First-principles data

cubic InAs(100) with a tetragonal Cu$_2$ZnSiTe$_4$(001) overlayer by r2SCAN+rVV10 => interfacial work of separation 1.13 J/m2, closest atomic contact across the interface 2.36 Å, interface dipole -0.483 eV
4H SiC(11-20) on Pnna GeAsSe(001) by r2SCAN+rVV10 with HSE06 band edges => valence band offset (SiC relative to GeAsSe) 0.187 eV, conduction band offset (SiC relative to GeAsSe) 1.05 eV
C54 RuAl$_2$(111) on a cubic BN(110) substrate by r2SCAN+rVV10 with HSE06 band edges => valence band offset (RuAl$_2$ relative to BN) 3.43 eV, conduction band offset (RuAl$_2$ relative to BN) -1.77 eV
rhombohedral LiNbO$_3$(11$\bar{2}$0) with an orthorhombic RuB$_2$(001) overlayer by r2SCAN+rVV10 => closest atomic contact across the interface 1.99 Å
cubic KBr(110) on a cubic Si(110) substrate, fit 2 by r2SCAN+rVV10 with HSE06 band edges => valence band offset (KBr relative to Si) -3.21 eV, conduction band offset (KBr relative to Si) 1.19 eV
cubic Ge(110) with a zinc-blende AgI(110) overlayer by r2SCAN+rVV10 => interfacial work of separation 0.751 J/m2, closest atomic contact across the interface 2.57 Å, interface dipole 0.518 eV
orthorhombic PtO$_2$(010) on an orthorhombic YBO$_3$(100) substrate by r2SCAN+rVV10 with HSE06 band edges => valence band offset (PtO$_2$ relative to YBO$_3$) 1.18 eV, conduction band offset (PtO$_2$ relative to YBO$_3$) -3.82 eV
R-3m RbSmO2(0001) on P63/mmc GaS(0001) by r2SCAN+rVV10 => interfacial work of separation 0.253 J/m2, closest atomic contact across the interface 3.61 Å, interface dipole -2.34 eV
Tl(0001)/NbC(001) interface by r2SCAN+rVV10 => interfacial work of separation 0.940 J/m2, adhesion work (no more than twice the surface energy of the metal) 0.938 J/m2, separation between the metal and substrate slabs 2.78 Å
Pn-3m Ag2O(100) on P63mc ZnO(10-10) by r2SCAN+rVV10 with HSE06 band edges => valence band offset (Ag$_2$O relative to ZnO) 0.707 eV, conduction band offset (Ag$_2$O relative to ZnO) -0.784 eV
cubic RuAl(110)/cubic AlAs(110) interface by r2SCAN+rVV10 with HSE06 band edges (remark: this method failed a lab check: a barrier's change between two metals on one substrate) => n-type SBH 0.792 eV, p-type SBH 1.19 eV
tetragonal Sr$_3$Ti$_2$O$_7$(001) with a cubic TiN(100) overlayer, fit 2 by r2SCAN+rVV10 (remark: this method failed a lab check: work of separation) => interfacial work of separation 0.854 J/m2
orthorhombic Sr$_2$Ta$_2$O$_7$(010) on a B1 LiF(100) substrate by r2SCAN+rVV10 with HSE06 band edges => valence band offset (Sr$_2$Ta$_2$O$_7$ relative to LiF) 2.36 eV, conduction band offset (Sr$_2$Ta$_2$O$_7$ relative to LiF) -5.14 eV
Co$_3$Ti/a-ZrO$_2$ gate stack by r2SCAN meta-GGA (remark: a learned potential made the glass; this method failed a lab check: effective work function on HfO₂) => effective work function 4.09 eV
orthorhombic Cu$_3$Sn(001) with a body-centered cubic Li(100) overlayer, fit 3 by r2SCAN+rVV10 => interfacial work of separation 1.67 J/m2, closest atomic contact across the interface 2.35 Å, Φ(Li) − Φ(Cu$_3$Sn) -1.51 eV
cubic Ge(111) with a rhombohedral CdCl$_2$(0001) overlayer by r2SCAN+rVV10 => interfacial work of separation 0.324 J/m2, closest atomic contact across the interface 3.64 Å, interface dipole -0.125 eV
Pm-3m TmTl(100) on I4mm Pb2ZrTiO6(110) [perovskite (100)] by r2SCAN+rVV10 => closest atomic contact across the interface 2.09 Å, interface dipole 0.968 eV
pyrochlore Gd$_2$Sn$_2$O$_7$(110) with an α-Al(111) overlayer by r2SCAN+rVV10 (remark: this method failed a lab check: work of separation) => interfacial work of separation 1.13 J/m2
hexagonal Ti$_2$AlC(0001) with a B2 YbIn(111) overlayer by r2SCAN+rVV10 => interfacial work of separation 2.95 J/m2, closest atomic contact across the interface 2.92 Å, Φ(YbIn) − Φ(Ti$_2$AlC) -0.530 eV
orthorhombic GeSe(001) on an orthorhombic GdScO$_3$(100) substrate by r2SCAN+rVV10 with HSE06 band edges (remark: 4f levels left out) => valence band offset (GeSe relative to GdScO$_3$) 3.10 eV, conduction band offset (GeSe relative to GdScO$_3$) -1.85 eV
Cmce Bi2TeO6(110) on Pnnm RuP2(010) by r2SCAN+rVV10 with HSE06 band edges => valence band offset (Bi$_2$TeO$_6$ relative to RuP$_2$) -1.82 eV, conduction band offset (Bi$_2$TeO$_6$ relative to RuP$_2$) 0.102 eV
tetragonal Ba$_2$SnO$_4$(001) with a TiSi$_2$(010) [Fddd] overlayer by r2SCAN+rVV10 => closest atomic contact across the interface 1.74 Å, interface dipole 3.53 eV
Nb5Sb4 in I4/m by r2SCAN meta-GGA => G 51 GPa, Young's modulus (Y) 132 GPa
rhombohedral Sr$_3$P$_2$O$_8$(0001) with an apatite Ca$_5$P$_3$O$_{12}$F(0001) overlayer by r2SCAN+rVV10 => interfacial work of separation 1.05 J/m2, closest atomic contact across the interface 2.32 Å, interface dipole 1.29 eV
Gd2ZnTiO6 in P21/c by r2SCAN meta-GGA => mean atomic volume 11.6 Å³/atom
cubic PbSe(100) with a half-Heusler NdPdBi(100) overlayer by r2SCAN+rVV10 => interfacial work of separation 0.851 J/m2, closest atomic contact across the interface 2.58 Å, interface dipole 0.203 eV
cubic Nb$_3$Pt(110) with an α-Al(111) overlayer, fit 4 by r2SCAN+rVV10 => interfacial work of separation 3.89 J/m2, closest atomic contact across the interface 2.38 Å, Φ(Al) − Φ(Nb$_3$Pt) -0.759 eV
Im-3m K(100) on Pm-3n Nb3Au(100) by r2SCAN+rVV10 => interfacial work of separation 1.28 J/m2, closest atomic contact across the interface 3.41 Å, Φ(K) − Φ(Nb$_3$Au) -2.31 eV
Ti$_5$Te$_4$ in I4/m, partner: MgO(001) by a learned potential, on a structure that it relaxed and DFT didn't => W$_{ad}$ on MgO(001) (MLIP energies and relaxed geometry, no DFT relaxation) 0.31 J/m2, wetting ratio W$_{ad}$/2γ with MgO(001) (ML potential at its own optimized geometry, not DFT-optimized) 0.23, MLIP-predicted interfacial energy γ with MgO(001) for a geometry optimized by the MLIP rather than DFT 1.53 J/m2
orthorhombic VB(010) with an orthorhombic Ag$_3$Sn(001) overlayer by r2SCAN+rVV10 => interfacial work of separation 3.04 J/m2, closest atomic contact across the interface 2.65 Å, Φ(Ag$_3$Sn) − Φ(VB) 0.506 eV
F-43m BeS(110) on Pcca BiGaO3(100) by r2SCAN+rVV10 => interfacial work of separation 1.16 J/m2, closest atomic contact across the interface 1.56 Å, interface dipole 1.84 eV
cubic CeO$_2$(111) with a trigonal Mg$_3$Sb$_2$(0001) overlayer by r2SCAN+rVV10 => interfacial work of separation 1.17 J/m2, closest atomic contact across the interface 1.97 Å, interface dipole -1.05 eV